formula; case; functional; remark; result
dissociation of Ta(NH2)Br2* into Ta(NH2)Br* and Br* on N-terminated ε-TaN(10-11); -; harmonic transition-state theory on rev-vdW-DF2; this method missed its lab check on barriers; "log10 k_fwd (s⁻¹) at 200 °C 11.5; log10 k_fwd (s⁻¹) at 300 °C 11.6; log10 k_fwd (s⁻¹) at 400 °C 11.7; common logarithm of the rate constant of the back reaction in s⁻¹ per site, at 300 °C and unit coverages 6.2"
the gas-phase reaction Pt(dmp)2 → Pt(dmp) + dmp; dmp: 3-dimethylaminopropyl; PBE0-D3(BJ); not checked against measurements; "reaction enthalpy for bond cleavage at 298 K 407.9 kJ/mol; entropy of reaction, ΔS_rxn (T = 298 K, P = 1 bar) 257 J/(mol K)"
rutile TiO2 supercell (8 formula units) containing 1 oxygen vacancy and 2 Ga substituting for Ti; lowest arrangement found, (110) film clamped to the lattice of MoO2, space group P1, the ideal rutile cell's axes a ≤ b, single domain at 0 K and fixed strain; DFT-PBEsol; "the same calculation in r2SCAN+rVV10 missed its lab check; for one orientation of the dopants; the cell is polar, so this may be a frozen ferroelectric's response; undoped rutile TiO2 comes out much too soft"; "mean static dielectric constant ε0 46.5; static out-of-plane permittivity 36.3; static dielectric tensor component εaa 53.2; εb(0) 50.4; static permittivity parallel to the c axis 35.9"
isolated system of one neutral oxygen atom and one neutral silicon atom; lowest electronic state found, relative to the separate atoms; scalar-relativistic CCSD(T); not checked against measurements; "two-body interaction energy at 0.35 Å separation 787.4 eV; two-body interaction energy at 0.4 Å separation 554.4 eV; two-body interaction energy at 0.45 Å separation 401.3 eV; two-body interaction energy at 0.5 Å separation 298.4 eV; two-body interaction energy at 0.6 Å separation 177.9 eV; two-body interaction energy at 0.7 Å separation 114.3 eV"
m-O2Zr; N_O-V_O associate, charge 0, spin 1/2, on the O site with 4 Zr at a mean 2.21 Å and the O site with 3 Zr at a mean 2.09 Å, about C1 symmetry, nucleus: Zr with 6 O at 2.08 to 2.28 Å and 1 N at 2.21 Å, 6.23 Å from the atom with the most spin; r2SCAN on HSE06 geometries; not checked against measurements; ⁹¹Zr quadrupole coupling constant CQ -28.3 MHz
amorphous SiO2 with 4.1 OH per nm²; "reaction O-[C3H9Si]* + Hf(OiPr)4 → O-Hf(OiPr)3* + [C3H9Si]OiPr (Hf(OiPr)4 = tetraisopropoxohafnium) at a full inhibitor layer of (dimethylamino)trimethylsilane (bound by SiMe3(NMe2) + H* → SiC3H9* + C2H7N; 2.8 per nm²), less one molecule per cell,, 1.45 nm² cell"; ωB97M-V//r2SCAN+rVV10; "not checked against measurements; one patch of a glass that a learned potential made; the slab has a lower form; the top may be a constrained point on the way into the layer"; apparent activation energy relative to the separated reactants -0.50 eV
amorphous InGaZnO4; "O atom (bonded to 1 In and 3 Ga; 2.93 Å from the defect) at an O vacancy holding one H (charge -1; as H on metal; the missing O was bonded to 2 In, 1 Ga and 1 Zn; nearest metals Zn at 1.6 Å, Ga at 2.2 Å, In at 2.4 Å, Ga at 3.1 Å and In at 3.3 Å)"; DFT-r2SCAN; "such values missed their lab check; a learned potential made the glass; metals trap two of the electrons, and in HSE06 such forms are almost never as stable as charge +1; the sign means little, as η is near 1"; "C_Q (e²qQ/h) of ¹⁷O 3.02 MHz; η (EFG) 0.92"
the reaction SiCl2N(CH3)2* → SiClN(CH3)2* + Cl* on Si-terminated Mo3Si(110); -; optB88-vdW//rev-vdW-DF2; the same calculation in rev-vdW-DF2 missed its lab check; activation energy from the adsorbed reactant 0.38 eV
gas-phase reaction Ti(iPr)(NMe2)3 → Ti(NMe2)3 + iPr; -; ωB97M(2)//PBE0-D3(BJ); -; reaction enthalpy for bond cleavage at 298 K 244.8 kJ/mol
*SiHF → *SiH + *F on Mo5Si3(110) (Si-terminated); -; r2SCAN+rVV10//rev-vdW-DF2; the same calculation in rev-vdW-DF2 missed its lab check; activation energy from the adsorbed reactant 0.87 eV
aqueous AlF2(H2O)-OAl(OH)2(H2O) + HF reaction (Al–O cleavage, Al2O3 cluster model); 3 further explicit waters, etchant at 1 mol/L, a path on which the metal first binds the new group; LC-ωPBE-D3(BJ)/SMD//B3LYP-D4; "this method missed its lab check; includes the metal's uptake of water; the metal may hold too few waters; forms with a further bridge, which can be much lower, were left out"; "reactant-complex free energy at 25 °C, referenced to the free reactants -16.4 kJ/mol; ΔG_TS1 referenced to the separate reactants (Al–F bond making and H transfer, T = 25 °C) 1.3 kJ/mol; intermediate free energy referenced to the free reactants (bond not yet broken, entering group other than water bonded to the metal, 25 °C) -33.8 kJ/mol; ΔG of TS2 vs. separated reactants (Al–O cleavage, 25 °C) -4.1 kJ/mol; free energy of the product complex with respect to the isolated reactants at 25 °C -30.9 kJ/mol"
the gas-phase dissociative electron attachment e⁻ + RhCp(OH2) → Rh(OH2)⁻ (as loosely held pieces) + Cp; -; r2SCAN-D4//ωB97X-D3(BJ); not checked against measurements; thermochemical threshold at 0 K 2.36 eV